RPBE on rescaled r²SCAN geometries run on ruthenium (space group P6₃/mmc), C-O pair (interstitial C and interstitial O), 96-site supercell, pair separation 3.16 Å, 1 common host neighbor, C coordinated by 6 Ru and O by 4 Ru (remark: not checked against measurements; may not be converged with the cell's size) finished: binding energy (positive for attraction) = -0.132 eV
TASK run on Si-for-C substitution in the near-interface region of the SiO₂/4H-SiC(1-100) stack, in 4H-SiC, 1.9 Å from interface 1, site coordinated by 4 Si (remark: one site in one model; the same calculation in HSE06 missed its lab check) finished: Hubbard U of the defect level, U_eff, with q = +1 as the middle charge state = 0.50 eV
r²SCAN run on aluminum arsenide (space group F-43m), Si on Al's site at the Al core of the 30° Shockley partial, Burgers vector 1/6⟨112⟩, line along ⟨110⟩, glide plane (111), core structure: glide set, with its core atoms paired along the line, one defect per 16.1 Å of line finished: nearest-neighbor distance of Si at the dislocation core, charge state +1 = 2.37 Å, Löwdin atomic charge of Si at the dislocation core (defect charge state +1) = 0.21 e, distance of the lowest-energy site from the dislocation core centre, charge state +1 = 0.6 Å, excess Voronoi volume of its most stable site in the clean dislocation core, for charge state +1 = 1.9 %
HSE06 run on substitutional W on an Ga site near the amorphous HfO₂/amorphous InGa₃Zn₂O₈ interface, 0.9 Å deep in the a-InGa₃Zn₂O₈ layer measured from interface 2, bonded to 4 O (remark: one site in one model; the glass itself may hold the carrier; includes a wider rearrangement of the stack; not converged with the cell's size; includes rebonding) finished: vertical CTL (+2 → +3) referenced to the VBM of a-InGa₃Zn₂O₈ = 1.44 eV, lattice relaxation energy following the vertical +2 → +3 transition = 1.36 eV, ΔQ (+3/+2) = 17.8 amu^½ Å
r²SCAN run on a-InGaO (In:Ga = 1:1), Ga atom (bonded to 5 O; 2.60 Å from the defect) at an O vacancy holding two H (charge +2; as one H on metal and a hydroxyl; the missing O was bonded to 3 Ga; nearest metals Ga at 1.9 Å, Ga at 2.0 Å, Ga at 2.4 Å, In at 3.3 Å and Ga at 3.3 Å) (remark: such values missed their lab check; a learned potential made the glass) finished: C_Q (e²qQ/h) of ⁷¹Ga = 17.9 MHz, quadrupolar asymmetry parameter ηQ = 0.78
r²SCAN run on zinc-blende boron arsenide, Mn dopant on a B site (MnB), net spin moment: 4 μB for charge 0, 5 μB for charge -1 (remark: such barriers missed their lab check, and real ones can be far lower) finished: Eb,n (classical, CC diagram, q = 0 before capture) = 2.01 eV, Marcus-theory energy barrier to electron capture, initial charge 0 = 2.34 eV, non-radiative hole-capture barrier by Marcus theory, starting from charge state -1 = 0.54 eV
r²SCAN + T-matrix and Boltzmann transport run on 4H-silicon carbide (space group P6₃mc), Mn dopant on a Si site (MnSi), 1×10²⁰ defects per cm³ on Si k sites of the 4H polytype, -1 charge state, 4 unpaired electrons each, excluding scattering by free carriers (remark: this method missed its lab check on dopants that give free carriers; the defect's scattering is probably a little low; leaves out scattering by the defect's spin or reorientation; rough, as its electronic state depends on the k-points; sensitive to a small gap between the defect's levels) finished: κ_lat perpendicular to c at 300 K = 179 W m⁻¹ K⁻¹, phonon thermal conductivity parallel to the c-axis at T = 300 K = 151 W m⁻¹ K⁻¹
harmonic transition-state theory on optB88-vdW//rev-vdW-DF2 run on reaction Rh(EtCp)(chd)* → Rh(cyclo[CH2CHCHCHCHCH])(EtCp)* + H* on Rh(211) precovered with 11.2 H per nm², 1.78 nm² cell, chd: 1,3-cyclohexadiene (remark: the same calculation in rev-vdW-DF2 missed its lab check on clean surfaces' barriers; the barrier may be far too high, as the path may not begin at the reactant's lowest pose; only an estimate, as no saddle converged; may be too fast, as any rise to the separated fragments isn't counted; further bonds break past the saddle) finished: log10(k1/s⁻¹), forward step, T = 200 °C = 4.5, log10(k1/s⁻¹), forward step, T = 300 °C = 6.1, log10(k1/s⁻¹), forward step, T = 400 °C = 7.3, log10(reaction probability per collision from the gas) at 300 °C, site blocking by the layer ignored = 0.0
DD-PBE0 on HSE06 geometries run on antiferrodistortive strontium titanate, Ir dopant on a Ti site (IrTi), charge +2, spin 3/2, about C1 symmetry, nucleus: Ir with 6 O at 1.89 to 1.92 Å, part of the defect and with the most spin (remark: some of the distortion may be the host's own) finished: net unpaired spin inside the atomic Voronoi polyhedron = 1.554 electrons
LDA on r²SCAN+rVV10 geometries run on Zr_Al at the 180° (21-30) domain wall in wurtzite AlN, IDB* structure, kink-kink separation 2.5 cells, kink-mediated wall motion using the existing kinks, defect charge state q = +1, areal density 1/(123 Å²) on the wall (remark: not checked against measurements) finished: domain-wall motion barrier without the defect, for the same wall area = 1.448 eV
HSE06 (relaxed in HSE06) run on interstitial H in amorphous In-Si oxide (In:Si = 14:1), Fermi level at the conduction band minimum, against ½H2 (remark: a learned potential made the glass; not checked against measurements; some of its traps are shallow in r2SCAN, and may ionise in a larger cell) finished: std. dev. of formation energy over sites, q = -1 = 0.47 eV
HSE06 run on bixbyite indium oxide (space group Ia-3), pair made of an Al dopant on an In site and a Mo dopant on an In site (AlIn–MoIn), charge +2, spin 1/2, on the In site with 6 O at a mean 2.18 Å and the In site with 6 O at a mean 2.19 Å, about C1 symmetry, nucleus: Mo with 6 O at 1.81 to 2.24 Å, part of the defect and with the most spin (remark: transition-metal guests' couplings missed their lab check; the orbital term is left out, and may be large) finished: ⁹⁵Mo principal hyperfine coupling constant of smallest magnitude = 48.8 MHz, ⁹⁵Mo principal hyperfine coupling constant of intermediate magnitude = 70.7 MHz, ⁹⁵Mo principal hyperfine coupling constant of largest magnitude = 165 MHz, core contribution to the Fermi contact term of ⁹⁵Mo = 19.1 MHz
r²SCAN+rVV10 run on hydroxylated wurtzite ZnO(0001) surface with 5.6 OH per nm² in bridge sites, surface O atom (bonded to 2 H and Zn; donating an H bond to Cl, donating an H bond to O; 0.7 Å above the adsorbate-free surface's top heavy atom) beside reacted SiHCl3 (split into Cl2HSi (on O) and Cl (on Zn)), adsorbed at an areal density of 0.92/nm² (remark: the slab has an unscreened polarization field; other products may be lower) finished: shortest O–H bond = 0.98 Å, largest bonded O–H distance = 1.00 Å, length of the O–Zn bond = 2.07 Å, H···acceptor distance of the hydrogen bond donated to Cl = 2.32 Å, H···acceptor distance of the hydrogen bond donated to O = 1.69 Å
LAK ΔSCF on r²SCAN geometries run on a-GaZnO (Ga:Zn = 5:1), O atom (neighbours Ga at 1.88 Å (which has 5 O), Ga at 1.88 Å (5 O), Ga at 1.93 Å (5 O); 3.79 Å from the defect) at interstitial H (charge -1; as H on metal; nearest metals Ga at 1.6 Å, Ga at 2.1 Å, Ga at 2.5 Å, Ga at 3.0 Å and Ga at 3.7 Å) (remark: not checked against measurements; a learned potential made the glass; usually not the lowest form at this charge; includes a lasting rearrangement of the glass; without the cell's charged background, about 0.2 eV higher per unit of positive charge) finished: O 1s core-level binding energy shift relative to the O average in the defect-free film = -0.95 eV
PBEsol on HSE06 geometries run on monoclinic HfO2 (space group P21/c), Nb on Hf's site next to Sc on Hf's site, charge +1, spin 1/2, about C1 symmetry, nucleus: Nb with 7 O at 1.88 to 2.28 Å, part of the defect, 4.27 Å from the atom with the most spin (remark: not checked against measurements) finished: eQV_zz/h of the ⁹³Nb nucleus = -53.5 MHz
r²SCAN run on diffusion of the pair of substitutional B and a vacancy on Si sites along the coincidence interface of Si-terminated NiSi2(111) with Ti-terminated TiN(111), 7:12 surface unit cells, twist angle 10.9°, in-plane strain in TiN of -2.8% and -2.8% (remark: this method missed its lab check; an idealized interface; a path might leave an antisite behind) finished: migration barrier along [-101] = 1.81 eV, migration barrier along [1-21] = 1.81 eV, excess migration barrier over bulk for the easiest direction = 0.27 eV, migration barrier in the easiest direction minus the bulk's, plus the segregation energy = -0.45 eV
harmonic transition-state theory on optB88-vdW//rev-vdW-DF2 run on reaction AlH(acac)* → Al(acac)* + H* on Al/Cu-terminated η2-CuAl(001) (axes b < c < a), acac: acetylacetonate (remark: the same calculation in rev-vdW-DF2 missed its lab check on barriers) finished: log10(k1/s⁻¹), forward step, T = 200 °C = 0.7, log10(k1/s⁻¹), forward step, T = 300 °C = 2.9, log10(k1/s⁻¹), forward step, T = 400 °C = 4.5, log10 of the reverse rate constant in s⁻¹ at 300 °C, per site at unit coverages = 7.3
r²SCAN run on Zn/Sn co-doped rocksalt AlN with 12.5% Zn and 12.5% Sn on the cation sites, relaxed lattice parameters and positions (zero stress), one Al₃₆Zn₆Sn₆N₄₈ SQS, no configurational averaging (remark: the same calculation in r2SCAN+rVV10 missed its lab check) finished: ΔE vs. wurtzite (B4) = 442.6 meV per formula unit
RPBE//rev-vdW-DF2 run on SiH2I2 adsorbed on Co/Si-terminated CoSi(100) precovered with 3.4 CH2CHCH2 per nm², 1.17 nm² cell (remark: the same calculation in rev-vdW-DF2 missed its lab check on clean surfaces; the layer rearranges into a higher form than its reference, and a lower one may exist; it may split as it lands) finished: adsorption energy (negative values indicate binding) = 0.66 eV
r²SCAN molecular dynamics run on pristine Al(110) after an uptake of 8.9 F atoms nm⁻², recoil ejection of AlF from the surface, kick along the outward normal to the group AlF as a whole, which has 4 Al-F and 1 Al-Al bonds to the surface and whose Al lies 1.43 Å below the highest atom, 0.90 nm² cell at 0 K, one trajectory after a recoil of 11.63 eV finished: attractive force drawing AlF back to the surface after 83.23 fs = 0.89 eV/Å, attractive force drawing AlF back to the surface after 106.87 fs = 1.00 eV/Å, attractive force drawing AlF back to the surface after 136.94 fs = 1.00 eV/Å, attractive force drawing AlF back to the surface after 190.98 fs = -0.05 eV/Å, attractive force drawing AlF back to the surface after 262.85 fs = 0.32 eV/Å
PBEsol ΔSCF on r²SCAN geometries run on m-phase HfO₂(010) film between TiN(001) contacts with 3.7 added oxygen atoms per square nanometer, Ti atom (bonded to 2 N at 1.86 Å and 2 O at 1.87 Å; 1.8 Å from the defect's centre; 0.9 Å outside the electrode's outer plane) at a Ti vacancy (in the electrode's outer plane) in a stack (remark: atoms' shifts narrowly missed their lab check; one small model of the interface; includes a wider rearrangement of the stack; atoms move off their sites) finished: Ti 2p3/2 XPS peak position in binding energy (EF = 0, calibrated to one measured peak) = 456.24 eV, Ti 2p core-level shift relative to the mean binding energy inside the defect-free electrode = 0.81 eV, initial-state contribution to the Ti 2p core-level shift relative to the mean line position inside the electrode without the defect = 0.30 eV, final-state contribution to the Ti 2p core-level shift relative to the mean line inside the electrode without the defect = 0.51 eV
transition-state theory with Eckart tunneling on ωB97M-V//ωB97X-D3(BJ) run on the gas-phase ligand exchange TaH3Cp2 + AlCl3 → TaH2Cp2Cl + AlHCl2 (remark: not checked against measurements; overstated, as the saddle lies below the reactants; the pair may be trapped as a complex) finished: log10 of the bimolecular rate constant in cm³/(molecule·s) at 100 °C (high-pressure limit) = -17.3, log10 of the bimolecular rate constant in cm³/(molecule·s) at 200 °C (high-pressure limit) = -16.1, log10 of the bimolecular rate constant in cm³/(molecule·s) at 300 °C (high-pressure limit) = -15.9, log10 of the bimolecular rate constant in cm³/(molecule·s) at 400 °C (high-pressure limit) = -15.8
LDA + Kubo-Greenwood on PBEsol geometries run on Al₃Ni₅ (space group Cmmm), randomly placed Ni atoms on Al sites, orientational average without atomic motion, starting from ferromagnetic order, defects on 17% of aluminum positions or 6.2 out of 100 sites in the crystal finished: residual electrical resistivity of the up-spin subband alone (initial moments taken as spin up) = 140 μΩ·cm, ρ0↓ (↓ = spin antiparallel to the starting moments) = 140 μΩ·cm
ωB97M-V/SMD//B3LYP-D4 with no outer waters run on [Hf(H₃SiO₄)₂(H₂O)₆]²⁺ in aqueous solution, dodecahedral, singlet, ligand bound by 2 O, protonated at O ×6; ligand, in any protonation state: silicate finished: Hf IAO atomic charge = 1.75 e, mean IAO partial charge per coordinated H₃SiO₄ = -0.46 e, average net charge per water ligand from IAO population analysis = 0.19 e, charge of the most positive hydrogen atom in the intrinsic atomic orbital basis = 0.444 e
PBEsol run on (001) facet of monoclinic ZrO₂ hydroxylated to 7.5 bridging OH sites per nm², band of the O-H stretch of OH bonded to two Zr (one mode per cell) at the reacting site after the step O-H* + HfCl4 → O-HfCl3* + HCl, cell area 1.1 nm² (remark: such values missed their lab check in r2SCAN+rVV10; the product may have lower forms) finished: harmonic normal-mode frequency = 3715 1/cm
DD-r²SCAN run on silicon, pair made of a Zn substitutional and F in an interstitial position (Zn_Si–Fᵢ), net spin moment: 1 μB for charge 0, 0 μB for charge -1 (remark: from an extrapolated curve; such barriers missed their lab check, and real ones can be far lower) finished: Eb,n (classical, CC diagram, q = 0 before capture) = 0.37 eV, classical hole capture barrier at charge -1 from the configuration coordinate diagram = 0.28 eV
HSE06 run on rhombohedral AlLaO3, substitutional bismuth on the aluminum site, lowest formation energy configuration for each q (remark: rough, as the host's stress is far from linear; not checked against measurements) finished: formation energy change ΔE_form of the defect in charge state 0 for a -1.5% hydrostatic change in cell volume = 588 meV, formation energy change ΔE_form of the defect in charge state 0 for a +1.5% hydrostatic change in cell volume = -576 meV, E_form(ε_biax = +2%) − E_form(ε_biax = 0), (001) plane, q = 0 = -1454 meV, formation energy relative to the unstrained crystal at -1% strain under [100] uniaxial stress, defect charge 0 = 205 meV
r²SCAN+rVV10 run on (Y, Al) co-substituted perovskite BaTiO₃ (1 Y on Ba sites and 1 Al on Ti sites per 8 formula units), one SQS supercell relaxed to zero stress, Cm symmetry (remark: not checked against measurements) finished: oxygen character of the valence-band-edge states = 0.99, normalized projection of the CBM onto Ti atoms = 0.92, normalized projection of the CBM onto O atoms = 0.06
r²SCAN run on gallium phosphide (space group F-43m), recoiling P atom, single 15.7 eV recoil event in a 144-atom cell at 0 K, 4-fold Ga coordination, launched ~3° from [110] and 33° from the vector to a bonded neighbour, initial line of flight passing 0.2 Å from the P atom 3.9 Å ahead (remark: not checked against measurements) finished: stored energy of the relaxed damage = 4.31 eV
RPBE on r²SCAN geometries run on Mo3Al (space group Pm-3n), Ag on Mo's site (remark: not checked against measurements) finished: solution energy of Ag relative to bulk Ag and bulk Mo = 2.39 eV
harmonic transition-state theory on rev-vdW-DF2 run on MoF₅(ads) → MoF₄(ads) + F(ads) on Si-terminated Mo₃Si(110) at an F precoverage of 14.8 nm⁻², surface cell area 1.35 nm² (remark: this method missed its lab check on clean surfaces' barriers; the surface itself rearranges; an adsorbed state may be short-lived; the layer has a lower arrangement that the search missed; the layer rearranges into a higher form than its reference, and a lower one may exist; may include a further rebuilding of the surface; only an estimate, as no saddle converged; may be too fast, as any rise to the separated fragments isn't counted) finished: log10(k1/s⁻¹), forward step, T = 200 °C = -5.5, log10(k1/s⁻¹), forward step, T = 300 °C = -2.5, log10(k1/s⁻¹), forward step, T = 400 °C = -0.3
r²SCAN+rVV10 run on a 6-atom Mg cluster on monolayer MoSe2, lowest heaped or upright form finished: shortest Mg-Mg internuclear distance in the cluster = 2.87 Å, shortest distance to a surface Se atom = 2.75 Å, total Hirshfeld spin moment of the cluster = 0.0 Bohr magnetons, cluster/support interaction energy with the isolated cluster kept at its adsorbed geometry (positive for attraction) = 2.80 eV